At the vdW-DF3-opt2 level, hexagonal GaSiAsSe (P-6m2) shows a mean atomic volume of 24 Å³ per atom.

At the PBE0 level, orthorhombic BaMg(TeO3)2 (Pnma) shows a mean atomic volume of 19 Å³ per atom.

According to r2SCAN, orthorhombic Cu2GeO3 (Pnma) has a mean atomic volume of 11 Å³ per atom.

At the r2SCAN level, cubic YHfPd6 (Fm-3m) shows a mean atomic volume of 16 Å³ per atom.